Formula	Symmetry	Case	Method	Unit cell dimension a [Å]	c lattice constant [Å]	Doped-site bond distance d_avg, averaged over the 4 nearest neighbours [Å]	per-atom volume change ΔV/V0 [%]
In2SbBi	P4mm	Sn substituting for Sb, 25% Sn	DFT (PBE)	4.916	4.942	3.222	-0.875